Formula & Space group & Case & lab value & Method & Theoretical band gap [eV] \\
\hline
GaInCuAuTe$_4$ & I$\bar{4}$ & - & - & DFT-HSE06 & 0.73 \\
titanium(IV) nitride (Ti$_3$N$_4$) & C2/m & at the lattice parameters of Hf$_3$N$_4$ & unstrained Ti3N4 (phase not stated): optical gap = 0.93 eV & AM05 & 0.41 \\
CdNaCs$_2$F$_6$ & Fm$\bar{3}$m & - & - & DFT-HSE06 & 0.00 \\
RuAu$_2$Br$_6$ & R$\bar{3}$ & - & - & DFT-HSE06 & 0.00 \\
GaLaOTe$_2$ & Pca2$_1$ & - & - & DFT-PBEsol & 0.40 \\
In$_2$ScYN$_4$ & P2/m & biaxial ε$_∥$ = +1.2%, (001) plane & - & r2SCAN0 & 3.67 \\
InHgCl & F$\bar{4}$3m & - & - & DFT-HSE06 & 0.65 \\
PtGeSi & P4/nmm & - & - & HSE03+SOC & 0.00 \\